Within MACE-MPA-0+D3(BJ) (machine-learned potential), WMoSe2Te2 (#156) (-2.4% uniaxial strain along [1-100]) (remark: without LO-TO splitting) is found to have a highest Γ-point phonon frequency of 312 cm-1. Ba2SbTaO6 (P4/mmm) (at 8 GPa) was studied in PBE (remark: doubtful), where its DOS near E_F (about ±0.2 eV) equals 0.132 states/eV per atom. Within AM05, Sc2TlP3 (#187) (at 5 GPa) (remark: doubtful) is found to have a DOS near E_F (about ±0.2 eV) of 0.279 states/eV per atom. InAlSb2 (#115) (-1.5% biaxial strain in the (001) plane) was studied in HSE06, where its calculated band-gap energy equals 1.36 eV. Within PBE, Sr2ZrRuO6 (#123) is found to have a cell volume per atom of 13.5 Å^3/atom. Ga2NP (#156) (-3% biaxial strain in the (0001) plane) was studied in WC (remark: doubtful: it includes the strain energy of another functional's geometry), where its E_strained − E_unstrained equals 12.63 meV/atom. Within PBE, SnGeO4 (Pmn21) is found to have a calculated lowest direct bandgap of 0.672 eV. MgZnSe2 (P63mc) was studied in LDA (remark: without LO-TO splitting), where its highest Γ-point phonon frequency equals 335 cm-1.